C12H14CuN4O4 (P21) by r2SCAN+rVV10 -> field gradient Vzz (Cu) 4.26 ×10²¹ V/m², field gradient's asymmetry (Cu) 0.97, quadrupole coupling size (Cu) 22.7 MHz, highest NQR line (Cu) 13.0 MHz
trigonal ScInVCl<sub>6</sub> (P-31c) by r2SCAN+U+rVV10 -> nearest neighbours (Sc–Cl) 2.49 Å, nearest neighbours (V–Cl) 2.49 Å, nearest neighbours (In–Cl) 3.12 Å